When an F atom (bonded to Mo; F-Mo 1.85 Å) of intact adsorbed MoF6 on clean (0001)-oriented α-Al2O3 surface (coverage 0.73 per nm²) is calculated with r2SCAN on r2SCAN+rVV10 geometries (remark: partly dissociated, with a bond stretched by over 18%; at best metastable, as a reacted form is lower; a bond of the surface opens; less sure, as electrons probably drifted into a level that the hole pulls down; a charge-transfer final state, so the main line may lie higher), the Bader charge of F (with the core hole, counting its charge) is 0.06 e and the adsorbate's gain of Bader electrons with the core hole (which overstates the charge transfer) is 0.49.